{"compound": "Ga4AlP4Sb", "space_group": "Imm2", "system": "ε_biax = -1% in the (001) plane", "method": "r²SCAN", "remark": "without LO-TO splitting", "top optical phonon [cm-1]": 444}